1. PdCoO2(01-12) (R-3m) on a HfSe3(001) (P2_1/m) substrate: r²SCAN+rVV10 with HSE06 band edges (remark: this method failed a lab check: a barrier's change between two metals on one substrate) n-SBH 0.51 eV, p-SBH 0.32 eV
2. Cmcm SrSn(001) on I4/mmm Ba2PbO4(112): r²SCAN+rVV10 with HSE06 band edges (remark: this method failed a lab check: a barrier's change between two metals on one substrate) n-SBH -0.26 eV, p-SBH 2.67 eV
3. Pd2B/GaN(0001): r²SCAN with HSE06 band edges (remark: this method failed its lab check) n-SBH 1.24 eV, p-SBH 1.91 eV
4. TaB on Si(110): r²SCAN with HSE06 band edges (remark: this method failed its lab check) n-SBH 0.50 eV, p-SBH 0.62 eV
5. H_i at the Ag(110)/GaAs(110) interface, 2D concentration of 2.2×10¹⁴ atoms per cm²: r2SCAN meta-GGA (remark: another sort of site lies lower; an idealized interface; this method failed its lab check on Si and Ge) electron Schottky barrier height 0.68 eV, barrier height for hole injection from the contact 0.28 eV
6. VNi3(001) (I4/mmm) on a HfO2(001) (Pbca) substrate: r²SCAN+rVV10 with HSE06 band edges (remark: this method failed a lab check: a barrier's change between two metals on one substrate) n-SBH 1.77 eV, p-SBH 4.24 eV
7. Y2In/In2AsP(001): r²SCAN with HSE06 band edges (remark: this method failed its lab check) n-SBH -0.30 eV, p-SBH 1.05 eV
8. Cr3Ga on F-terminated diamond(110): r²SCAN with HSE06 band edges (remark: this method failed its lab check) n-SBH 0.74 eV, p-SBH 4.56 eV
9. Sb(0001)/C(001) (diamond structure) interface: r²SCAN+rVV10 with HSE06 band edges n-SBH 4.08 eV
10. HfGe2(021) (Cmcm) on an AgGaS2(101) (I-42d) substrate: r²SCAN+rVV10 with HSE06 band edges (remark: this method failed a lab check: a barrier's change between two metals on one substrate) n-SBH 0.63 eV, p-SBH 1.64 eV
11. Ti2Ga/CdTe(001): r²SCAN with HSE06 band edges (remark: this method failed its lab check) n-SBH 0.38 eV, p-SBH 0.87 eV
12. ErSb/AlP(110): r²SCAN with HSE06 band edges (remark: this method failed a lab check: a barrier's change between two contacts on one III–V crystal; this method failed a lab check: a barrier's change between two nitrides or other such compounds on Si or Ge; 4f levels left out) n-SBH 0.88 eV, p-SBH 1.38 eV